Computed values

DD-PBE0 on HSE06 geometries run on baddeleyite (zirconia), substitutional tungsten impurity at the zirconium site (W_Zr), charge +1, spin 1/2, about C1 symmetry, nucleus: O with 1 W at 1.91 Å and 2 Zr at 2.18 to 2.21 Å, 1.91 Å from the atom with the most spin finished: ¹⁷O Fermi contact term = 3.17 MHz, uniaxial hyperfine constant b of the oxygen-17 nucleus (A∥ = a + 2b) = -6.31 MHz, ¹⁷O NQCC = 2.73 MHz, spin-up minus spin-down electron count in the atom's Voronoi cell = 0.033 electrons